We ran LAK on r2SCAN geometries on an O atom (of a hydroxyl; neighbours Ga at 1.88 Å (which has 4 O), Zn at 2.06 Å (5 O); H at 0.992 Å; 0.99 Å from the defect) at interstitial H (charge +1; as a hydroxyl; nearest metals Zn at 2.3 Å, Ga at 2.4 Å, Zn at 2.8 Å, In at 3.0 Å and Ga at 3.1 Å) in amorphous InGaZnO4 (remark: such values missed their lab check; a learned potential made the glass; the structure isn't a minimum in HSE06; includes a lasting rearrangement of the glass) and found that its NQCC C_Q for ¹⁷O is -4.92 MHz and its quadrupolar asymmetry is 0.49.